First-principles data

Q: What does BEEF-vdW against the same mixture relaxed again give for Zr6Ir7Ga16 (Fm-3m) (compare: mixture)?
A: The formation energy from competing phases (BEEF-vdW) is 49 meV per atom.

Q: What does BEEF-vdW against the same mixture relaxed again give for Ca2Au6Sb (P-3m1) (compare: mixture)?
A: The formation energy from competing phases (BEEF-vdW) is 12 meV per atom.